Relaxed structures from a DFT study of Bi on Si's site at the 90° Shockley partial in Si (Fd-3m)

They can include metastable forms and reference structures, such as a clean host or a free molecule. Learned potentials proposed many of the starting structures, and made any amorphous part.

The defect in the dipole's cell (BiSi575, net moment 1 μB), relaxed in r2SCAN:
576
Lattice="18.8433 -18.9121 -0.0004 21.0148 18.9121 -0.0003 0 0 15.3992" pbc="T T T"
Si 16.461 -12.989 0.047
Si 23.086 -12.991 0.043
Si 18.675 -12.203 0.038
Si 25.258 -12.158 0.035
Si 11.945 -9.823 0.033
Si 14.182 -9.034 -0.001
Si 9.706 -5.785 0.047
Si 26.255 9.065 0.001
Si 21.785 9.855 -0.002
Si 28.495 9.861 0.034
Si 15.169 12.171 0.035
Si 21.754 12.215 0.039
Si 17.342 13.003 0.042
Si 23.968 13.003 0.049
Si 21.013 -16.15 0.101
Si 16.569 -15.348 0.09
Si 7.476 -6.652 0.052
Si 9.696 -3.369 0.068
Si 31.777 -2.878 0.122
Si 5.069 -2.746 0.108
Si 35.376 2.758 0.107
Si 8.649 2.898 0.127
Si 31.021 3.485 0.084
Si 4.345 3.569 0.1
Si 30.758 5.861 0.05
Si 32.986 6.699 0.052
Si 17.245 15.355 0.097
Si 23.872 15.362 0.092
Si 19.421 16.164 0.1
Si 37.954 -0.391 0.185
Si 2.486 0.405 0.192
Si 35.697 0.402 0.246
Si 4.742 -0.39 0.26
Si 31.325 -0.595 0.516
Si 9.092 0.62 0.532
Si 11.36 0.629 1.423
Si 29.068 -0.657 1.462
Si 15.74 -0.396 1.69
Si 24.655 0.398 1.708
Si 26.367 -5.928 1.845
Si 26.427 -3.589 1.808
Si 13.148 -3.472 1.823
Si 19.892 -3.544 1.827
Si 28.652 -2.933 1.806
Si 15.447 -2.741 1.818
Si 22.125 -2.74 1.819
Si 22.394 -0.391 1.761
Si 17.999 0.395 1.754
Si 18.279 2.744 1.816
Si 24.912 2.75 1.844
Si 11.777 2.911 1.782
Si 13.991 3.596 1.801
Si 20.513 3.553 1.83
Si 14.054 5.934 1.842
Si 15.299 -9.833 1.93
Si 21.947 -9.845 1.917
Si 28.521 -9.797 1.864
Si 17.53 -9.053 1.917
Si 24.143 -9.039 1.906
Si 30.739 -6.789 1.861
Si 17.558 -6.691 1.875
Si 24.16 -6.696 1.866
Si 13.086 -5.851 1.879
Si 19.789 -5.902 1.867
Si 20.627 5.911 1.868
Si 27.325 5.923 1.907
Si 16.259 6.705 1.865
Si 22.857 6.707 1.88
Si 9.688 6.799 1.859
Si 16.281 9.049 1.906
Si 22.896 9.069 1.919
Si 11.906 9.807 1.864
Si 18.477 9.856 1.917
Si 25.128 9.854 1.932
Si 17.705 -16.141 2.024
Si 19.901 -15.348 2.018
Si 13.107 -13.005 1.988
Si 19.79 -12.993 1.97
Si 15.332 -12.202 1.968
Si 21.987 -12.198 1.962
Si 10.818 -9.018 1.961
Si 10.828 -6.615 1.961
Si 32.916 -5.977 1.964
Si 6.319 -5.883 1.982
Si 32.857 -3.644 2.035
Si 6.246 -3.511 2.02
Si 34.991 -2.76 2.032
Si 8.467 -2.647 2.029
Si 5.442 2.77 2.036
Si 34.237 3.538 2.039
Si 27.148 3.575 2.034
Si 7.57 3.662 2.039
Si 7.51 5.993 1.966
Si 29.604 6.639 1.971
Si 29.612 9.044 1.961
Si 18.441 12.211 1.961
Si 25.106 12.224 1.967
Si 20.639 13.006 1.97
Si 20.536 15.361 2.017
Si 22.733 16.155 2.025
Si 1.415 -0.397 2.109
Si 39.022 0.411 2.106
Si 32.037 2.661 2.082
Si 34.636 -0.413 2.194
Si 5.809 0.423 2.208
Si 8.088 -0.31 2.39
Si 32.357 0.31 2.376
Si 12.373 -0.304 3.418
Si 28.025 0.309 3.423
Si 25.735 -0.4 3.607
Si 14.666 0.405 3.59
Si 16.547 -3.54 3.75
Si 23.196 -3.532 3.746
Si 18.807 -2.752 3.748
Si 25.417 -2.743 3.724
Si 12.024 -2.645 3.74
Si 19.072 -0.401 3.686
Si 21.322 0.408 3.692
Si 14.996 2.748 3.718
Si 17.216 3.54 3.744
Si 10.775 3.759 3.733
Si 18.641 -9.841 3.847
Si 25.226 -9.825 3.836
Si 27.423 -9.051 3.791
Si 14.171 -9.046 3.85
Si 20.855 -9.048 3.837
Si 14.197 -6.666 3.808
Si 20.882 -6.691 3.796
Si 27.424 -6.731 3.774
Si 29.646 -6.066 3.78
Si 16.451 -5.902 3.795
Si 23.096 -5.888 3.787
Si 29.656 -3.765 3.753
Si 28.4 2.647 3.794
Si 21.581 2.759 3.76
Si 23.834 3.555 3.775
Si 17.323 5.897 3.785
Si 23.963 5.919 3.801
Si 10.781 6.064 3.772
Si 13 6.74 3.771
Si 19.536 6.702 3.797
Si 26.21 6.71 3.835
Si 13.003 9.06 3.791
Si 19.57 9.061 3.837
Si 15.199 9.838 3.835
Si 21.784 9.856 3.849
Si 16.58 -15.345 3.948
Si 16.465 -12.986 3.9
Si 23.086 -12.991 3.893
Si 18.679 -12.2 3.89
Si 25.258 -12.158 3.885
Si 11.932 -9.844 3.884
Si 7.476 -6.649 3.903
Si 9.706 -5.783 3.898
Si 9.696 -3.368 3.918
Si 30.735 3.388 3.924
Si 30.725 5.802 3.905
Si 32.957 6.669 3.904
Si 26.249 9.084 3.862
Si 28.495 9.866 3.887
Si 15.169 12.172 3.883
Si 21.754 12.215 3.889
Si 17.342 13.004 3.892
Si 23.969 13.003 3.898
Si 17.245 15.356 3.948
Si 23.872 15.362 3.942
Si 19.421 16.163 3.95
Si 21.014 -16.15 3.951
Si 31.777 -2.882 3.973
Si 5.069 -2.746 3.958
Si 37.953 -0.392 4.037
Si 2.487 0.405 4.041
Si 35.391 2.76 3.972
Si 8.65 2.898 3.976
Si 4.346 3.569 3.95
Si 4.743 -0.39 4.109
Si 35.697 0.401 4.1
Si 31.329 -0.6 4.365
Si 9.092 0.62 4.381
Si 29.06 -0.613 5.279
Si 11.359 0.629 5.273
Si 15.738 -0.398 5.54
Si 28.645 -2.896 5.638
Si 22.403 -0.385 5.608
Si 17.998 0.394 5.605
Si 24.66 0.405 5.554
Si 11.775 2.91 5.632
Si 13.989 3.595 5.65
Si 28.522 -9.798 5.714
Si 30.741 -6.793 5.714
Si 17.558 -6.692 5.724
Si 24.163 -6.693 5.716
Si 13.084 -5.854 5.729
Si 19.79 -5.9 5.716
Si 26.369 -5.924 5.694
Si 26.431 -3.585 5.656
Si 13.146 -3.473 5.673
Si 19.895 -3.542 5.676
Si 15.445 -2.742 5.668
Si 22.131 -2.735 5.667
Si 18.273 2.744 5.669
Si 24.962 2.749 5.677
Si 27.265 3.484 5.702
Si 20.504 3.553 5.686
Si 14.054 5.933 5.69
Si 20.625 5.912 5.719
Si 27.339 5.868 5.735
Si 16.258 6.705 5.714
Si 22.858 6.707 5.731
Si 9.688 6.798 5.709
Si 11.907 9.804 5.717
Si 13.097 -13.016 5.833
Si 19.793 -12.992 5.82
Si 15.324 -12.208 5.817
Si 21.989 -12.197 5.812
Si 15.296 -9.837 5.779
Si 21.949 -9.843 5.767
Si 17.527 -9.054 5.766
Si 10.815 -9.022 5.81
Si 24.144 -9.037 5.756
Si 10.827 -6.618 5.81
Si 32.917 -5.978 5.814
Si 6.318 -5.881 5.833
Si 7.511 5.993 5.816
Si 29.596 6.634 5.815
Si 16.281 9.049 5.755
Si 29.61 9.038 5.811
Si 22.895 9.07 5.77
Si 18.477 9.857 5.766
Si 25.123 9.864 5.789
Si 18.441 12.211 5.811
Si 25.104 12.231 5.822
Si 20.639 13.007 5.82
Si 17.711 -16.14 5.878
Si 19.905 -15.347 5.87
Si 32.859 -3.646 5.885
Si 6.246 -3.51 5.87
Si 34.99 -2.756 5.882
Si 8.467 -2.646 5.879
Si 31.966 2.657 5.882
Si 5.444 2.77 5.885
Si 34.188 3.525 5.869
Si 7.572 3.661 5.889
Si 20.536 15.362 5.867
Si 22.733 16.156 5.874
Si 1.417 -0.397 5.958
Si 34.626 -0.409 6.046
Si 39.026 0.412 5.955
Si 5.809 0.423 6.058
Si 8.088 -0.309 6.24
Si 32.343 0.318 6.228
Si 12.371 -0.304 7.268
Si 28.038 0.309 7.277
Si 25.746 -0.394 7.449
Si 14.663 0.405 7.439
Si 19.074 -0.402 7.535
Si 21.327 0.409 7.538
Si 27.424 -9.048 7.641
Si 20.883 -6.69 7.645
Si 27.425 -6.728 7.622
Si 29.644 -6.05 7.623
Si 16.45 -5.903 7.644
Si 23.097 -5.886 7.635
Si 29.651 -3.744 7.587
Si 16.548 -3.541 7.598
Si 23.199 -3.529 7.595
Si 18.807 -2.752 7.597
Si 25.421 -2.738 7.572
Si 12.023 -2.646 7.59
Si 28.399 2.65 7.597
Si 14.99 2.748 7.569
Si 21.6 2.76 7.6
Si 17.208 3.541 7.594
Si 23.859 3.551 7.604
Si 10.775 3.758 7.583
Si 17.321 5.898 7.635
Si 23.968 5.914 7.648
Si 10.781 6.063 7.622
Si 13.001 6.736 7.621
Si 19.534 6.704 7.647
Si 13.006 9.054 7.641
Si 16.462 -12.989 7.746
Si 23.088 -12.99 7.743
Si 18.676 -12.201 7.738
Si 25.259 -12.157 7.735
Si 11.93 -9.848 7.733
Si 18.64 -9.841 7.696
Si 25.228 -9.823 7.685
Si 14.169 -9.048 7.699
Si 20.854 -9.048 7.686
Si 14.197 -6.668 7.657
Si 9.706 -5.785 7.747
Si 30.721 5.797 7.747
Si 26.223 6.682 7.662
Si 19.568 9.062 7.687
Si 26.254 9.064 7.702
Si 15.2 9.836 7.685
Si 21.782 9.857 7.698
Si 28.494 9.862 7.734
Si 15.17 12.17 7.733
Si 21.753 12.217 7.739
Si 17.343 13.004 7.742
Si 23.966 13.009 7.749
Si 21.02 -16.15 7.8
Si 16.562 -15.348 7.789
Si 7.475 -6.651 7.752
Si 9.695 -3.37 7.767
Si 31.779 -2.883 7.823
Si 5.069 -2.745 7.808
Si 35.365 2.759 7.805
Si 8.65 2.898 7.827
Si 30.731 3.381 7.769
Si 4.35 3.57 7.8
Si 32.952 6.665 7.751
Si 17.245 15.356 7.797
Si 23.871 15.366 7.792
Si 19.421 16.164 7.799
Si 37.954 -0.39 7.883
Si 2.487 0.405 7.891
Si 35.699 0.404 7.945
Si 4.743 -0.39 7.959
Si 31.333 -0.604 8.217
Si 9.092 0.62 8.232
Si 29.064 -0.614 9.133
Si 11.36 0.629 9.123
Si 15.738 -0.397 9.388
Si 24.664 0.403 9.394
Si 26.369 -5.923 9.542
Si 26.432 -3.584 9.503
Si 13.146 -3.473 9.522
Si 19.894 -3.543 9.525
Si 28.647 -2.898 9.486
Si 15.445 -2.742 9.517
Si 22.129 -2.737 9.515
Si 22.403 -0.389 9.456
Si 17.996 0.395 9.451
Si 18.273 2.744 9.512
Si 24.966 2.749 9.519
Si 11.775 2.91 9.483
Si 27.266 3.485 9.508
Si 13.989 3.595 9.503
Si 20.505 3.554 9.521
Si 14.054 5.933 9.542
Si 15.295 -9.839 9.628
Si 21.949 -9.843 9.615
Si 28.522 -9.798 9.562
Si 17.527 -9.055 9.615
Si 24.144 -9.036 9.605
Si 30.742 -6.794 9.554
Si 17.557 -6.693 9.573
Si 24.163 -6.692 9.564
Si 13.084 -5.853 9.577
Si 19.789 -5.902 9.565
Si 20.626 5.912 9.565
Si 27.339 5.867 9.579
Si 16.258 6.705 9.565
Si 22.858 6.707 9.574
Si 9.688 6.798 9.558
Si 16.281 9.049 9.606
Si 22.895 9.07 9.617
Si 11.907 9.804 9.561
Si 18.476 9.857 9.617
Si 25.125 9.861 9.625
Si 17.71 -16.141 9.716
Si 19.904 -15.347 9.714
Si 13.097 -13.017 9.679
Si 19.792 -12.992 9.668
Si 15.323 -12.209 9.665
Si 21.989 -12.197 9.66
Si 10.815 -9.023 9.658
Si 10.827 -6.618 9.659
Si 32.918 -5.982 9.663
Si 6.318 -5.882 9.682
Si 32.861 -3.651 9.733
Si 6.246 -3.511 9.72
Si 34.99 -2.757 9.73
Si 8.467 -2.646 9.729
Si 31.965 2.657 9.727
Si 5.444 2.77 9.736
Si 34.187 3.524 9.717
Si 7.571 3.661 9.739
Si 7.511 5.992 9.666
Si 29.597 6.633 9.657
Si 29.611 9.038 9.658
Si 18.441 12.211 9.661
Si 25.104 12.229 9.665
Si 20.638 13.007 9.67
Si 20.535 15.362 9.717
Si 22.732 16.156 9.725
Si 1.415 -0.396 9.809
Si 39.023 0.412 9.804
Si 34.633 -0.409 9.89
Si 5.809 0.423 9.909
Si 8.088 -0.309 10.091
Si 32.355 0.32 10.071
Si 12.373 -0.304 11.118
Si 28.029 0.303 11.116
Si 25.736 -0.401 11.296
Si 14.666 0.405 11.29
Si 29.658 -3.766 11.423
Si 16.547 -3.54 11.448
Si 23.195 -3.533 11.443
Si 18.806 -2.752 11.445
Si 25.416 -2.744 11.419
Si 12.024 -2.645 11.439
Si 19.07 -0.401 11.382
Si 21.32 0.408 11.381
Si 28.404 2.648 11.4
Si 14.996 2.748 11.419
Si 21.581 2.759 11.44
Si 17.216 3.54 11.444
Si 23.835 3.555 11.43
Si 10.774 3.759 11.434
Si 18.64 -9.841 11.545
Si 25.226 -9.826 11.534
Si 27.423 -9.051 11.489
Si 14.171 -9.047 11.548
Si 20.854 -9.049 11.535
Si 14.197 -6.667 11.507
Si 20.881 -6.691 11.494
Si 27.424 -6.732 11.47
Si 29.648 -6.067 11.467
Si 16.45 -5.902 11.493
Si 23.095 -5.889 11.484
Si 17.323 5.897 11.485
Si 23.964 5.918 11.494
Si 10.781 6.064 11.472
Si 13 6.74 11.471
Si 19.536 6.702 11.496
Si 26.213 6.703 11.494
Si 13.003 9.06 11.491
Si 19.57 9.06 11.537
Si 26.251 9.078 11.544
Si 15.199 9.837 11.536
Si 21.784 9.856 11.547
Si 21.013 -16.15 11.649
Si 16.578 -15.346 11.632
Si 16.464 -12.987 11.594
Si 23.086 -12.991 11.592
Si 18.678 -12.2 11.587
Si 25.258 -12.159 11.584
Si 11.932 -9.846 11.581
Si 7.476 -6.651 11.602
Si 9.706 -5.784 11.596
Si 9.696 -3.369 11.617
Si 35.39 2.758 11.639
Si 30.733 3.388 11.614
Si 4.345 3.569 11.649
Si 30.725 5.8 11.591
Si 32.957 6.667 11.598
Si 28.495 9.863 11.581
Si 15.169 12.171 11.584
Si 21.753 12.215 11.589
Si 17.342 13.004 11.592
Si 23.968 13.003 11.598
Si 17.244 15.356 11.646
Si 23.872 15.362 11.642
Si 19.421 16.164 11.649
Si 31.78 -2.89 11.671
Si 5.068 -2.746 11.658
Si 37.952 -0.391 11.735
Si 2.486 0.405 11.741
Si 8.649 2.898 11.677
Si 4.742 -0.39 11.809
Si 35.696 0.402 11.795
Si 31.343 -0.608 12.053
Si 9.092 0.62 12.081
Si 29.069 -0.675 12.934
Si 11.36 0.629 12.973
Si 15.74 -0.397 13.24
Si 24.646 0.398 13.235
Si 27.152 3.552 13.19
Si 28.642 -2.943 13.324
Si 22.391 -0.387 13.302
Si 18.001 0.394 13.303
Si 11.777 2.91 13.333
Si 28.521 -9.797 13.413
Si 30.74 -6.79 13.409
Si 17.558 -6.691 13.423
Si 24.158 -6.7 13.414
Si 13.085 -5.853 13.427
Si 19.789 -5.901 13.414
Si 26.364 -5.935 13.391
Si 26.419 -3.598 13.35
Si 13.147 -3.473 13.372
Si 19.892 -3.543 13.374
Si 15.446 -2.742 13.367
Si 22.126 -2.738 13.363
Si 18.28 2.744 13.365
Si 24.908 2.746 13.353
Si 13.991 3.596 13.351
Si 20.514 3.552 13.377
Si 14.054 5.934 13.391
Si 20.627 5.911 13.417
Si 27.327 5.904 13.414
Si 16.259 6.705 13.415
Si 22.858 6.707 13.424
Si 9.688 6.799 13.409
Si 11.906 9.807 13.414
Si 13.104 -13.011 13.527
Si 19.79 -12.994 13.518
Si 15.329 -12.204 13.513
Si 21.987 -12.2 13.511
Si 15.299 -9.834 13.476
Si 21.946 -9.847 13.465
Si 17.529 -9.053 13.465
Si 10.817 -9.021 13.507
Si 24.141 -9.042 13.455
Si 10.827 -6.617 13.509
Si 32.917 -5.979 13.515
Si 6.319 -5.883 13.532
Si 32.028 2.655 13.537
Si 7.51 5.993 13.516
Si 29.603 6.632 13.502
Si 16.282 9.049 13.456
Si 29.61 9.039 13.509
Si 22.896 9.069 13.467
Si 18.477 9.856 13.467
Si 25.127 9.854 13.479
Si 18.441 12.21 13.511
Si 25.106 12.225 13.518
Si 20.639 13.006 13.52
Si 17.705 -16.141 13.57
Si 19.9 -15.348 13.566
Si 32.859 -3.647 13.585
Si 6.246 -3.511 13.57
Si 34.99 -2.757 13.581
Si 8.467 -2.647 13.578
Si 5.442 2.77 13.585
Si 34.232 3.53 13.55
Si 7.57 3.662 13.589
Si 20.536 15.361 13.567
Si 22.733 16.155 13.574
Si 1.416 -0.397 13.658
Si 34.627 -0.41 13.744
Si 39.024 0.411 13.654
Si 5.809 0.423 13.758
Si 8.088 -0.309 13.94
Si 32.343 0.316 13.923
Si 27.987 0.02 14.943
Si 12.373 -0.304 14.967
Si 25.673 -0.439 15.145
Si 14.666 0.405 15.139
Si 19.074 -0.401 15.236
Si 21.328 0.409 15.238
Si 27.423 -9.049 15.34
Si 20.875 -6.698 15.345
Si 27.424 -6.729 15.322
Si 29.645 -6.056 15.323
Si 16.455 -5.898 15.343
Si 23.087 -5.901 15.335
Si 29.654 -3.751 15.289
Si 16.55 -3.537 15.298
Si 23.176 -3.55 15.295
Si 18.809 -2.751 15.297
Si 25.395 -2.777 15.271
Si 12.024 -2.645 15.289
Bi 28.439 2.629 15.312
Si 14.996 2.748 15.268
Si 21.598 2.76 15.3
Si 17.217 3.54 15.293
Si 23.853 3.559 15.304
Si 10.775 3.759 15.283
Si 17.323 5.897 15.335
Si 23.961 5.919 15.348
Si 10.781 6.064 15.321
Si 13 6.739 15.321
Si 19.537 6.702 15.346
Si 13.004 9.059 15.341
Si 18.638 -9.844 15.395
Si 25.226 -9.824 15.385
Si 20.851 -9.054 15.385
Si 14.203 -6.658 15.357
Si 26.214 6.683 15.36
Si 19.57 9.06 15.387
Si 15.199 9.837 15.385
